DFT results

Calculations on the (041) face of Hf-Mo-Tc compound HfMoTc (Cmcm) with DFT (r2SCAN) yield a work function of 3.8 eV.
With revTPSS, we obtain for L12 AlCu$_3$ (Pm$\bar{3}$m) a volume of 12 Å³ per atom.
With HSE06+D3, we obtain for Tm2S3 (Pnma) (remark: 4f moments left out) a net magnetic moment of 0.0 μB per atom.
With DFT (r2SCAN), we obtain for a neutral O monovacancy in gadolinium tantalum oxide GdTa$_3$O$_9$ (P2$_1$/m) (O-rich) a formation energy of 6.3 eV.
Calculations on AsTeS2 (P1) with vdW-DF-cx yield a net magnetic moment of 0.0 μB per atom.
Calculations on CaCrO3 (Pnma) with r2SCAN+U+rVV10 yield a net magnetic moment of 0.0 μB per atom.
Calculations on Br replacing Se in thorium selenide Th$_2$Se$_5$ (Pbcn) with a hydrogen-like model (on r2SCAN's band mass) (remark: a hydrogen-like estimate) yield a dopant donor level below the conduction-band bottom of 0.00 eV and a defect's deepest level, from the nearer band edge of 0.00 eV.
Calculations on benitoite (TiBaSi$_3$O$_9$) (no spin) with r2SCAN+U yield a density of 3.65 g/cm³. As measured, TiBaSi3O9 (benitoite, P-6c2) has a density of 3.65 g/cm³ (from specific gravity).
With HSE06+D3, we obtain for Nd$_2$S$_3$ (neodymium(III) sulfide) (Pnma) (remark: 4f levels left out) a computed least direct gap of 1.16 eV and a computed band gap with spin-orbit coupling of 1.14 eV. Measurements on Nd2S3 (phase not stated) find a band gap of 2.7 eV. Measurements on Nd2S3 (γ, Th3P4-defect structure, I-43d) find a band gap of 2.5 eV.
Calculations on the (100) face of Gd-Th compound GdTh$_5$ (Cmmm) with DFT (r2SCAN) yield a work function of 3.4 eV.
With DFT (r2SCAN), we obtain for CdAs$_2$ (cadmium diarsenide) (P4$_3$2$_1$2) a formation energy of -0.1 eV per atom. When CdAs2 (tetragonal, I4122) is measured, the formation enthalpy is -0.0605 eV/atom (298 K).
With DFT (r2SCAN), we obtain for the Sr-Ho-Cu-Pb compound SrHo$_8$Cu$_8$Pb$_7$ (Fmm2) (remark: 4f levels left out) a computed band gap of 0.0 eV.
Calculations on TiGeO$_4$ (Cmcm) with DFT (r2SCAN) yield a mass that the first step gives off as O2 of 17.3 %.
Calculations on BiMgO3 (R3) with r2SCAN (on a learned potential's structures, which DFT didn't relax again where its forces were small, with any size correction from that potential's own relaxations) yield a migration barrier for interstitial Cu along the easiest path of 1.004 eV.
With r2SCAN+rVV10, we obtain for the (11$\bar{2}$0) face of LiBC (lithium borocarbide) (P6$_3$/mmc) (remark: about 0.9 eV more on a face of like energy) a semilocal ionisation energy of 3.90 eV and a semilocal electron affinity of 2.83 eV.
With DFT (r2SCAN), we obtain for the cobalt copper nitride Co$_3$CuN (Pm$\bar{3}$m) a volume of 10 Å³ per atom.
With DFT (r2SCAN), we obtain for TaFe2 (P63/mmc) (elements: metals) an energy of the cheapest swap of two unlike atoms of 0.87 eV.
Calculations on CuGe$_2$As$_3$ (Cc) with DFT (r2SCAN) yield a density of 5.46 g/cm³, an energy above competing phases of -16 meV/atom, a cohesive energy of 3.43 eV/atom and a states at Fermi level of 0.03 per eV per atom.
With DFT (r2SCAN), we obtain for Y2Ta3Ge4 (Pnma) a net magnetic moment of 0.0 μB per atom.
With r2SCAN+rVV10, we obtain for In$_{32}$AgAs$_7$P$_{24}$ (Cmm2) a computed band gap of 0.4 eV.
With the study of doping limits (r2SCAN, against HSE06's band edges), we obtain for Ag2HgGeTe4 (I-4) a n-type doping limit below the conduction-band bottom of -0.02 eV, a p-type doping limit above the valence-band top of -0.01 eV and a lower doping limit of -0.02 eV.
Calculations on the zirconium copper oxide Zr$_3$CuO (Cmcm) with DFT (r2SCAN) yield an elongation of the equilibrium shape of 1.04, a flatness of the equilibrium shape of 1.1, a share of the equilibrium shape on its main form of face of 23 %, a mean surface energy of the equilibrium shape of 1.774 J/m², a formation energy of a 5 nm particle of -1.045 eV per atom and a sphericity of the equilibrium shape of 0.95.
With hybrid DFT (HSE06), we obtain for La$_2$O$_2$Te (lanthanum oxytelluride) (I4/mmm) a computed least direct gap of 3.05 eV and a computed band gap with spin-orbit coupling of 2.58 eV.
With DFT (r2SCAN), we obtain for the calcium yttrium sulfide CaY$_2$S$_4$ (Pnma) a density of 3.46 g/cm³, an energy above competing phases of -1 meV/atom and a cohesive energy of 5.59 eV/atom. In experiments on it, the density is 3.48 g/cm³ (Yb3S4 type, low-temperature modification, X-ray).